DFT results

* NaSrAuHgAs₂ (No. 51): G0W0 from HSE06 with spin-orbit coupling signed inversion gap at the G0W0 level (negative when bands are inverted) -0.50 eV, energy margin of the class assignment at the G0W0 level 0.50 eV, persistent inversion energy in the single-shot GW approximation -0.50 eV
* LiGa₄GeSb₃ (No. 215): G0W0 from HSE06 with spin-orbit coupling signed inversion gap at the G0W0 level (negative when bands are inverted) 0.74 eV, energy margin of the class assignment at the G0W0 level 0.74 eV, persistent inversion energy in the single-shot GW approximation 0.74 eV
* ZnSnSb₂ (No. 156): G0W0 from HSE06 with spin-orbit coupling signed inversion gap at the G0W0 level (negative when bands are inverted) -0.71 eV, energy margin of the class assignment at the G0W0 level 0.40 eV
* tetradymite (Bi₂Te₂S): G0W0 from HSE06 with spin-orbit coupling signed inversion gap at the G0W0 level (negative when bands are inverted) -0.17 eV, energy margin of the class assignment at the G0W0 level 0.17 eV, persistent inversion energy in the single-shot GW approximation -0.17 eV
* chalcopyrite ZnSnAs₂ (No. 122): G0W0 from HSE06 with spin-orbit coupling signed inversion gap at the G0W0 level (negative when bands are inverted) 0.78 eV, energy margin of the class assignment at the G0W0 level 0.78 eV
* SbSe (No. 164): G0W0 from HSE06 with spin-orbit coupling signed inversion gap at the G0W0 level (negative when bands are inverted) -0.14 eV, energy margin of the class assignment at the G0W0 level 0.14 eV, persistent inversion energy in the single-shot GW approximation 0.00 eV
* HgSnSe (No. 67): G0W0 from HSE06 with spin-orbit coupling signed inversion gap at the G0W0 level (negative when bands are inverted) -0.80 eV, energy margin of the class assignment at the G0W0 level 0.50 eV, persistent inversion energy in the single-shot GW approximation -0.50 eV
* 1T-HfTe₂ (No. 164): G0W0 from HSE06 with spin-orbit coupling signed inversion gap at the G0W0 level (negative when bands are inverted) 0.65 eV, energy margin of the class assignment at the G0W0 level 0.65 eV
* Sr3GeBr2 (Immm): G0W0 from HSE06 with spin-orbit coupling signed inversion gap at the G0W0 level (negative when bands are inverted) 0.75 eV, energy margin of the class assignment at the G0W0 level 0.75 eV, persistent inversion energy in the single-shot GW approximation 0.75 eV
* Bi₄As₂Se₃ (No. 164): G0W0 from HSE06 with spin-orbit coupling signed inversion gap at the G0W0 level (negative when bands are inverted) 0.06 eV, energy margin of the class assignment at the G0W0 level 0.06 eV, persistent inversion energy in the single-shot GW approximation 0.06 eV
* Si₂Te (No. 63): G0W0 from HSE06 with spin-orbit coupling signed inversion gap at the G0W0 level (negative when bands are inverted) 0.76 eV, energy margin of the class assignment at the G0W0 level 0.76 eV, persistent inversion energy in the single-shot GW approximation 0.76 eV
* Sb₄Te₃ (No. 166): G0W0 from HSE06 with spin-orbit coupling signed inversion gap at the G0W0 level (negative when bands are inverted) -1.02 eV, energy margin of the class assignment at the G0W0 level 0.80 eV